Computed values

KH$_3$Cu$_2$S$_2$O$_{10}$ (space group C2/m), neutral vacancy on the Cu sublattice, 36-atom cell, μ$_i$ = μ$_i$(pure element) by DFT-PBEsol → defect formation energy 2.11 eV
Rh$_2$Ga$_5$ (space group P-1), neutral vacancy on the Ga sublattice (12-fold site), supercell of 28 atoms, under rhodium-rich conditions by SevenNet-l3i5 (machine-learned potential) → defect formation energy 0.00 eV
Mg$_2$Cd$_3$Zn$_3$S$_8$ (space group Pm), neutral F interstitial defect, 32-atom cell, μ$_i$ = μ$_i$(pure element) by SevenNet-0 (machine-learned potential) → defect formation energy -2.81 eV
Sb3O4Cl (space group P2/c), neutral Cl interstitial, 32-atom cell, from the pure elements by DFT-PBEsol → defect formation energy 1.33 eV
HfRh2Co (space group P4/mmm), neutral Rh-on-Hf antisite, 32-atom cell, from the pure elements by DFT-PBEsol (remark: doubtful: it relaxed to a cell whose proportions differ from the given one's by over 8%) → defect formation energy 2.70 eV
Fe$_3$CoP$_4$ (space group Pm), neutral vacancy on the P sublattice (site 4 of 4), 32-atom cell, μ$_i$ = μ$_i$(pure element) by PET-OMat-S (machine-learned potential) → defect formation energy 2.81 eV
Ba$_2$Zn$_4$InGe$_3$ (space group P-4m2), neutral N interstitial defect, 30-atom cell, μ$_i$ = μ$_i$(pure element) by DFT-r2SCAN → defect formation energy 0.76 eV
SnGe$_7$SeTe$_7$ (space group P1), neutral vacancy on the Ge sublattice (site 4 of 7), 32-atom cell, μ$_i$ = μ$_i$(pure element) by rMS-RPBEl (remark: doubtful: it includes the strain energy of another functional's geometry) → defect formation energy 0.05 eV
LaRhPdGa$_2$ (space group P4/nmm), neutral Pd-on-Rh antisite defect, 30-atom cell, μ$_i$ = μ$_i$(pure element) by rev-vdW-DF2 (remark: doubtful: it includes the strain energy of another functional's geometry) → defect formation energy 0.08 eV
Ti$_5$Si$_3$N (space group P6$_3$/mcm), neutral O interstitial defect, 36-atom cell, μ$_i$ = μ$_i$(pure element) by DFT (LDA) (remark: doubtful: it includes the strain energy of another functional's geometry) → defect formation energy -2.85 eV
ZrFe$_6$P$_4$ (space group P-6m2), neutral vacancy on the Fe sublattice (4-fold site), 33-atom cell, μ$_i$ = μ$_i$(pure element) by DFT-HSE06 (remark: doubtful: it includes the strain energy of another functional's geometry) → defect formation energy 0.34 eV
MoSi (space group P4/nmm), neutral B interstitial defect, supercell of 32 atoms, under molybdenum-rich conditions by DFT-HSE06 (remark: doubtful: it includes the strain energy of another functional's geometry) → defect formation energy 0.98 eV
BaTi$_2$AlO$_6$ (space group Cm), neutral H interstitial defect, 30-atom cell, μ$_i$ = μ$_i$(pure element) by DFT-PBEsol → defect formation energy 0.63 eV
Sc$_2$Ir$_5$B$_2$Si (space group P4/mbm), neutral Sc-on-Ir antisite defect (4-fold site), 40-atom cell, μ$_i$ = μ$_i$(pure element) by DFT-r2SCAN → defect formation energy 1.69 eV
ordered CdS$_{0.875}$Se$_{0.125}$ (space group Pmm2), neutral S-on-Cd antisite defect (site 5 of 6), 32-atom cell, μ$_i$ = μ$_i$(pure element) by DFT-PBEsol → defect formation energy 3.01 eV
Ge$_7$Si$_2$C$_3$ (space group Cm), neutral vacancy on the C sublattice (site 3 of 3), 36-atom cell, μ$_i$ = μ$_i$(pure element) by DFT (LDA) (remark: doubtful: it includes the strain energy of another functional's geometry) → defect formation energy -0.61 eV
Hf4SiN3 (space group P63/mmc), neutral Hf vacancy (6-fold site), 48-atom cell, from the pure elements by DFT-r2SCAN (remark: doubtful) → defect formation energy 1.61 eV
PdPtSn (space group P31m), neutral C interstitial defect, 27-atom cell, μ$_i$ = μ$_i$(pure element) by DFT-HSE06 (remark: doubtful: it includes the strain energy of another functional's geometry) → defect formation energy 3.80 eV
W$_3$MoS$_4$Se$_2$Te$_2$ (space group P3m1), neutral Se-on-S antisite defect (site 3 of 4), 48-atom cell, μ$_i$ = μ$_i$(pure element) by MACE-MPA-0+D3(BJ) (machine-learned potential) → defect formation energy 0.41 eV
TaWMo$_2$S$_8$ (space group Pm), neutral vacancy on the S sublattice (site 4 of 8), 24-atom cell, μ$_i$ = μ$_i$(pure element) by rVV10 → defect formation energy 3.39 eV
spinel CdIn$_2$Se$_4$, neutral Cd-on-In antisite defect, 28-atom cell, μ$_i$ = μ$_i$(pure element) by DFT-r2SCAN → defect formation energy 1.23 eV
Pb4GeTe5 (space group C2/m), neutral Pb vacancy (site 2 of 2), 30-atom cell, from the pure elements by BLYP (remark: doubtful: it includes the strain energy of another functional's geometry) → defect formation energy 1.42 eV
ZrTiZn4 (space group F-43m), neutral Zn vacancy, 24-atom cell, from the pure elements by DFT-HSE06 (remark: doubtful: it includes the strain energy of another functional's geometry) → defect formation energy 1.72 eV
CaInClBr$_2$ (space group Cmcm), neutral vacancy on the Br sublattice, 30-atom cell, μ$_i$ = μ$_i$(pure element) by rVV10 → defect formation energy 4.13 eV
Zn$_{13}$Al$_2$ (space group R-3m), neutral vacancy on the Zn sublattice (6-fold site), supercell of 30 atoms, under aluminum-rich conditions by r²SCAN+D4 → defect formation energy 0.78 eV
Nb$_2$Pt$_3$S$_6$Se$_4$ (space group P3m1), neutral vacancy on the S sublattice (site 1 of 6), 45-atom cell, μ$_i$ = μ$_i$(pure element) by SevenNet-0 (machine-learned potential) (remark: doubtful: it includes the strain energy of another functional's geometry) → defect formation energy 2.21 eV
TiV$_5$Sb$_2$ (space group P-4m2), neutral vanadium-on-Ti antisite defect, 32-atom cell, μ$_i$ = μ$_i$(pure element) by DFT-HSE06 (remark: doubtful: it includes the strain energy of another functional's geometry) → defect formation energy -0.01 eV
BaCu$_2$Al$_3$ (space group Cmcm), neutral vacancy on the Cu sublattice, 24-atom cell, μ$_i$ = μ$_i$(pure element) by optPBE-vdW (remark: doubtful: it includes the strain energy of another functional's geometry) → defect formation energy 1.24 eV
In$_2$Ga$_2$S$_3$Se$_3$ (space group R3), neutral S-on-Se antisite defect, 40-atom cell, μ$_i$ = μ$_i$(pure element) by DFT-HSE06 (remark: doubtful: it includes the strain energy of another functional's geometry) → defect formation energy -0.22 eV
Sb$_4$SSe$_3$Te$_2$ (space group Cm), neutral S-on-Sb antisite defect (site 2 of 4), 30-atom cell, μ$_i$ = μ$_i$(pure element) by SG4 (remark: doubtful: it includes the strain energy of another functional's geometry) → defect formation energy 1.55 eV
CdZn$_3$Sn$_2$O$_8$ (space group R-3m), neutral Cd-on-Zn antisite defect, 28-atom cell, μ$_i$ = μ$_i$(pure element) by WC (remark: doubtful: it includes the strain energy of another functional's geometry) → defect formation energy 1.15 eV
Cs$_2$LiRhCl$_6$ (space group P-3m1), neutral O interstitial defect, 30-atom cell, μ$_i$ = μ$_i$(pure element) by r²SCAN+D3(BJ) → defect formation energy 0.71 eV